Simulation summary

compound  symmetry  case  theory  remark  result
Cu2AuLa  #63  -  r2SCAN+D4  doubtful: it includes the strain energy of another functional's geometry  total-energy difference E − E_Amm2 2.23 meV per atom
copper sulfate  #82  on the lattice of AgSO4  revTPSS  doubtful: the cells may be in different spin or electronic states, so their differences needn't come from the stated change  calculated electronic band gap 0.00 eV